DFT results

| crystal | system | method | remark | ¹⁷O quadrupolar coupling constant C_Q [MHz] |
|---|---|---|---|---|
| amorphous indium gallium zinc oxide with an atomic ratio of In:Ga:Zn = 3:2:1 | O atom (bonded to 3 In; 3.45 Å from the defect) at interstitial H (charge -1; as H on metal; nearest metals In at 1.7 Å, In at 2.0 Å, Ga at 2.6 Å, Ga at 2.7 Å and Ga at 3.5 Å) | LAK on r²SCAN geometries | such values missed their lab check; a learned potential made the glass; usually not the lowest form at this charge | 4.78 |
| amorphous In-Ga-Zn oxide (In:Ga:Zn = 5:1:3) | O atom (bonded to 4 In; 3.41 Å from the defect) at an O vacancy holding one H (charge +1; as H on metal; the missing O was bonded to 2 In, 1 Ga and 1 Zn; nearest metals In at 2.0 Å, In at 2.2 Å, Zn at 2.5 Å, Ga at 2.8 Å and Zn at 3.6 Å) | LAK on r²SCAN geometries | such values missed their lab check; a learned potential made the glass; the structure isn't a minimum in HSE06 | -0.88 |
| amorphous-phase InGaZnO4 | O atom (bonded to 2 In and 2 Ga; 3.60 Å from the defect) at interstitial H (charge -1; as H on metal; nearest metals Zn at 1.7 Å, In at 2.1 Å, Zn at 2.9 Å, Ga at 3.0 Å and In at 3.2 Å) | LAK on r²SCAN geometries | such values missed their lab check; a learned potential made the glass; usually not the lowest form at this charge; includes a lasting rearrangement of the glass | -2.53 |
| amorphous Ga-Zn-O with Ga:Zn = 1:2 | O atom (bonded to 2 Ga and 1 Zn; 2.52 Å from the defect) at interstitial H (charge +1; as a hydroxyl; nearest metals Ga at 2.4 Å, Zn at 2.5 Å, Zn at 2.6 Å, Ga at 2.8 Å and Zn at 3.1 Å) | LAK on r²SCAN geometries | such values missed their lab check; a learned potential made the glass | -4.22 |